* wurtzite gallium nitride, S substitutional on N, defect charge +1, conc. 1E20 cm-3, w/o free-carrier scattering, directional avg.: PBEsol (partly with r2SCAN force constants) + T-matrix and Boltzmann transport (remark: the same calculation in r2SCAN missed its lab check on dopants that give free carriers; the defect's scattering is probably a little low) lattice thermal conductivity at room temperature with a boundary scattering length of 20 nm 16.8 W/m·K, lattice thermal conductivity at room temperature with a boundary scattering length of 100 nm 39.7 W/m·K, lattice thermal conductivity at room temperature with a boundary scattering length of 1000 nm 84.2 W/m·K